DFT results

AuB [P-3m1, trigonal]; LAK; density of states within about 0.2 eV of the Fermi level 0.335 states/eV per atom; mean Fermi velocity 8.710 10⁵ m/s
ScInAl2N4 [R-3m]; PBEsol; mean electron effective mass 0.48 m_e
TaPt2 [Immm, orthorhombic]; PET-OMAD-S (machine-learned potential); bulk modulus 253 GPa
BaAg2MoS4 [I222, orthorhombic]; PBEsol (remark: not the ground state); density of states within about 0.2 eV of the Fermi level 0.268 states/eV per atom; spin polarisation near the Fermi level 26.92 %; largest spin moment on one atom 1.048 μB
dimolybdenum nitride [R-3m, rhombohedral]; vdW-DF3-opt1; density of states within about 0.2 eV of the Fermi level 0.570 states/eV per atom; mean Fermi velocity 4.084 10⁵ m/s
Y2AlC [R-3m, rhombohedral]; PET-OMat-S (machine-learned potential); lowest optical phonon at the zone centre (negative if imaginary) 129.0 cm⁻¹
MgHgGe2As4 [I-4, tetragonal], [001] axis strained by +2.4%, remaining dimensions unchanged; LDA; calculated band gap 0.00 eV
Sr4ZnIn [P4/mmm]; MACE-MPA-0 (machine-learned potential); volume 39.2 Å³/atom